Simulation summary

compound, space group, theory, calculated smallest direct gap [eV]
As1 Ca2 K2 P1, P-4m2, TASK, 2.724